DFT results

RPBE run on Re2C (#194), (10-10) surface finished: E_ad of H using RPBE = -0.69 eV
RPBE run on IrLaSb (#62), (101) surface finished: E_ad of H using RPBE = -0.46 eV, RPBE E_ad(CH3) = 0.82 eV, DFT-RPBE adsorption energy of atomic hydrogen minus that of CH3 = -1.28 eV
RPBE run on NbMgN2 (#166), (10-14) surface finished: E_ad of H using RPBE = 0.18 eV
RPBE run on NiAs2 (Pbca), (001) surface finished: E_ad of H using RPBE = 0.27 eV
RPBE run on Au2RhHf (#59), (001) surface finished: E_ad of H using RPBE = -0.21 eV, RPBE E_ad(CO) = -0.91 eV, DFT-RPBE adsorption energy of atomic hydrogen minus that of CO = 0.70 eV
RPBE run on CdCuTi2 (#99), (001) surface finished: E_ad of H using RPBE = -0.22 eV, RPBE E_ad(CH3) = 1.03 eV, DFT-RPBE adsorption energy of atomic hydrogen minus that of CH3 = -1.25 eV
RPBE run on Co2Mg3Sm4 (#10), (001) surface finished: E_ad of H using RPBE = -0.57 eV, RPBE E_ad(CH3) = 0.74 eV, DFT-RPBE adsorption energy of atomic hydrogen minus that of CH3 = -1.31 eV
RPBE run on β-tungsten monoboride, (010) surface finished: E_ad of H using RPBE = -0.41 eV
RPBE run on AlGaPd2 (#4), (100) surface finished: E_ad of H using RPBE = 0.35 eV, RPBE E_ad(CO) = -0.65 eV, DFT-RPBE adsorption energy of atomic hydrogen minus that of CO = 1.00 eV
RPBE run on Fe2SbTe3 (#6), (110) surface finished: E_ad of H using RPBE = 0.04 eV, E_ad of O using RPBE = 1.23 eV, RPBE adsorption energy of H relative to that of O = -1.19 eV
RPBE run on Pt3CoSb8 (#148), (10-11) surface finished: E_ad of H using RPBE = 0.10 eV, RPBE E_ad(CO) = -1.35 eV, DFT-RPBE adsorption energy of atomic hydrogen minus that of CO = 1.45 eV
RPBE run on InZnCu3Mg (#160), (10-11) surface finished: E_ad of H using RPBE = -0.15 eV, RPBE E_ad(CH3) = 1.04 eV, DFT-RPBE adsorption energy of atomic hydrogen minus that of CH3 = -1.19 eV
RPBE run on GaUSi (#74), (011) surface finished: E_ad of H using RPBE = -0.21 eV, RPBE E_ad(CO) = -1.76 eV, DFT-RPBE adsorption energy of atomic hydrogen minus that of CO = 1.55 eV
RPBE run on Ni2NdSi2 (#139), (103) surface finished: E_ad of H using RPBE = -0.32 eV, E_ad of N using RPBE = -0.57 eV, RPBE adsorption energy of H relative to that of N = 0.25 eV
RPBE run on Rh3Te8 (#10), (001) surface finished: E_ad of H using RPBE = 0.36 eV, RPBE E_ad(CO) = -0.01 eV, DFT-RPBE adsorption energy of atomic hydrogen minus that of CO = 0.38 eV
RPBE run on Ga3Mg4B6 (#166), (0001) surface finished: E_ad of H using RPBE = 0.46 eV
RPBE run on ZrTiSb2 (P21), (100) surface finished: E_ad of H using RPBE = -0.32 eV
RPBE run on Cu3Ga (P63/mmc), (10-10) surface (remark: relaxed again to a volume 8% larger than its try's) finished: E_ad of H using RPBE = -0.03 eV, RPBE E_ad(CH3) = 1.09 eV, DFT-RPBE adsorption energy of atomic hydrogen minus that of CH3 = -1.12 eV
RPBE run on Ni2LaGe2 (#139), (103) surface finished: E_ad of H using RPBE = 0.00 eV, E_ad of N using RPBE = -0.14 eV, RPBE adsorption energy of H relative to that of N = 0.13 eV
RPBE run on Cu2YP2 (#164), (01-11) surface finished: E_ad of H using RPBE = -0.07 eV, RPBE E_ad(CH3) = 0.67 eV, DFT-RPBE adsorption energy of atomic hydrogen minus that of CH3 = -0.73 eV
RPBE run on Co2NiGa3 (P21/m), (010) surface finished: E_ad of H using RPBE = -0.22 eV, RPBE E_ad(CH3) = 1.09 eV, DFT-RPBE adsorption energy of atomic hydrogen minus that of CH3 = -1.31 eV
RPBE run on NdRhGe3 (I4mm), (100) surface finished: E_ad of H using RPBE = -0.08 eV, RPBE E_ad(CH3) = 0.92 eV, DFT-RPBE adsorption energy of atomic hydrogen minus that of CH3 = -1.00 eV
RPBE run on InCdCu4 (#216), (100) surface finished: E_ad of H using RPBE = -0.09 eV, RPBE E_ad(CH3) = 1.00 eV, DFT-RPBE adsorption energy of atomic hydrogen minus that of CH3 = -1.09 eV
RPBE run on SnPdMg (#216), (111) surface (remark: relaxed again to a volume 11% larger than its try's) finished: E_ad of H using RPBE = -0.10 eV, RPBE E_ad(CO) = -0.79 eV, DFT-RPBE adsorption energy of atomic hydrogen minus that of CO = 0.69 eV